Simulation summary

Within r²SCAN+rVV10, C35H27N3O2 (C2) is found to have an effective mass of electrons along the crystallographic b axis of 3.7 m_0.
Within r2SCAN meta-GGA, Rb3TlIn2O6 (C2/m) is found to have a m_e* along a of 0.30 m_0, an effective mass of electrons along the crystallographic b axis of 0.31 m_0 and an electron effective mass perpendicular to the ab plane of 0.40 m_0.